Simulation summary

Crystal & System & Method & Remark & Result \\
\hline
amorphous indium gallium zinc oxide with an atomic ratio of In:Ga:Zn = 2:1:3 & Zn atom (bonded to 4 O; 3.82 Å from the defect) at an O vacancy (charge +2; the missing O was bonded to 3 In and 1 Zn; nearest metals Zn at 2.1 Å, In at 2.2 Å, In at 2.4 Å, In at 2.6 Å and In at 3.5 Å) & LAK on r2SCAN geometries & such values missed their lab check; a learned potential made the glass; includes a lasting rearrangement of the glass & C_Q (e²qQ/h) of ⁶⁷Zn -21.3 MHz \\
amorphous Ga-Zn-O with Ga:Zn = 2:1 & Zn atom (bonded to 5 O; to 4 O without the defect; 3.34 Å from the defect) at an O vacancy with one H 3.6 Å away (charge -1; as H on metal; the missing O was bonded to 2 Ga and 1 Zn; the metals nearest to the vacant site are Ga at 1.5 Å, Ga at 1.6 Å, Zn at 2.1 Å, Ga at 3.2 Å and Ga at 3.2 Å) & r2SCAN & such values missed their lab check; a learned potential made the glass; metals trap two of the electrons; includes a lasting rearrangement of the glass; the sign means little, as η is near 1 & C_Q (e²qQ/h) of ⁶⁷Zn 15.7 MHz; asymmetry parameter of the nuclear quadrupole interaction 0.99 \\
amorphous Ga-Zn oxide (Ga:Zn = 5:1) & Zn atom (bonded to 5 O; to 4 O without the defect; 3.85 Å from the defect) at interstitial H (charge -1; as H on metal; nearest metals Ga at 1.6 Å, Zn at 2.2 Å, Zn at 2.8 Å, Ga at 2.9 Å and Ga at 3.0 Å) & r2SCAN & such values missed their lab check; a learned potential made the glass; usually not the lowest form at this charge & C_Q (e²qQ/h) of ⁶⁷Zn -11.3 MHz; asymmetry parameter of the nuclear quadrupole interaction 0.79 \\
amorphous indium gallium zinc oxide with an atomic ratio of In:Ga:Zn = 3:1:2 & Zn atom (bonded to 4 O; 3.93 Å from the defect) at interstitial H (charge +1; as a hydroxyl; nearest metals In at 2.4 Å, In at 2.4 Å, Ga at 2.4 Å, Zn at 2.6 Å and Zn at 3.2 Å) & r2SCAN & such values missed their lab check; a learned potential made the glass & C_Q (e²qQ/h) of ⁶⁷Zn -16.1 MHz; asymmetry parameter of the nuclear quadrupole interaction 0.56 \\
low-density amorphous InGaZnO4 (4.75 g/cm³) & Zn atom (bonded to 4 O; 3.73 Å from the defect) at interstitial H (charge +1; as a hydroxyl; nearest metals Ga at 2.4 Å, Zn at 2.6 Å, In at 2.7 Å, Ga at 3.2 Å and Zn at 3.3 Å) & r2SCAN & such values missed their lab check; a learned potential made the glass; includes a lasting rearrangement of the glass & C_Q (e²qQ/h) of ⁶⁷Zn -13.8 MHz; asymmetry parameter of the nuclear quadrupole interaction 0.41 \\
amorphous Ga-Zn-O with Ga:Zn = 1:5 & Zn atom (bonded to 4 O; 2.43 Å from the defect) at interstitial H (charge -1; as a hydroxyl; nearest metals Zn at 2.4 Å, Zn at 2.5 Å, Zn at 2.5 Å, Zn at 2.8 Å and Zn at 3.1 Å) & LAK on r2SCAN geometries & such values missed their lab check; a learned potential made the glass; it may ionize in a larger cell; metals trap two of the electrons, and in HSE06 such forms are almost never as stable as charge +1 & C_Q (e²qQ/h) of ⁶⁷Zn -13.0 MHz \\
amorphous indium gallium zinc oxide with an atomic ratio of In:Ga:Zn = 5:1:6 & Zn atom (bonded to 4 O; 3.37 Å from the defect) at interstitial H (charge -1; as a hydroxyl; nearest metals Zn at 2.6 Å, In at 2.7 Å, Ga at 2.8 Å, Zn at 2.8 Å and In at 2.8 Å) & LAK on r2SCAN geometries & such values missed their lab check; a learned potential made the glass; it may ionize in a larger cell; metals trap two of the electrons, and in HSE06 such forms are almost never as stable as charge +1 & C_Q (e²qQ/h) of ⁶⁷Zn 21.0 MHz \\
amorphous indium gallium zinc oxide with an atomic ratio of In:Ga:Zn = 5:1:3 & Zn atom (bonded to 4 O; 3.65 Å from the defect) at an O vacancy (charge +2; the missing O was bonded to 2 In and 1 Ga; nearest metals In at 1.4 Å, In at 2.5 Å, Zn at 2.9 Å, Ga at 3.0 Å and Zn at 3.3 Å) & r2SCAN & such values missed their lab check; a learned potential made the glass; includes a lasting rearrangement of the glass & C_Q (e²qQ/h) of ⁶⁷Zn 23.9 MHz; asymmetry parameter of the nuclear quadrupole interaction 0.38 \\
amorphous indium gallium zinc oxide with an atomic ratio of In:Ga:Zn = 2:1:2 & Zn atom (bonded to 4 O at 1.90 to 2.04 Å), defect-free, melt-quenched sample 5 & r2SCAN & such values missed their lab check; a learned potential made the glass & C_Q (e²qQ/h) of ⁶⁷Zn 29.9 MHz; asymmetry parameter of the nuclear quadrupole interaction 0.33 \\
amorphous In-Zn-O with In:Zn = 1:5 & Zn atom (bonded to 4 O at 1.93 to 2.09 Å), defect-free, melt-quenched sample 4 & HSE06 on r2SCAN geometries & such values missed their lab check; a learned potential made the glass & C_Q (e²qQ/h) of ⁶⁷Zn -26.4 MHz \\
amorphous indium gallium zinc oxide with an atomic ratio of In:Ga:Zn = 1:4:1 & Zn atom (neighbours O at 1.96, 2.04, 2.04, 2.07 and 2.25 Å; nearest metal Ga at 3.03 Å; 3.2 Å from the defect) at an O vacancy (charge +2; the missing O was bonded to 1 In, 2 Ga and 1 Zn; nearest metals In at 2.4 Å, Ga at 2.5 Å, Zn at 2.7 Å, Ga at 2.8 Å and Zn at 3.2 Å) & HSE06 on r2SCAN geometries & such values missed their lab check; a learned potential made the glass; includes a lasting rearrangement of the glass & C_Q (e²qQ/h) of ⁶⁷Zn -11.2 MHz; asymmetry parameter of the nuclear quadrupole interaction 0.45 \\
amorphous In-Zn-O with In:Zn = 2:1 & Zn atom (bonded to 3 O; 3.83 Å from the defect) at an O vacancy (charge 0; the missing O was bonded to 3 In; nearest metals In at 1.6 Å, In at 2.0 Å, In at 2.1 Å, Zn at 3.6 Å and Zn at 3.6 Å) & r2SCAN & such values missed their lab check; a learned potential made the glass & C_Q (e²qQ/h) of ⁶⁷Zn 46.9 MHz; asymmetry parameter of the nuclear quadrupole interaction 0.26 \\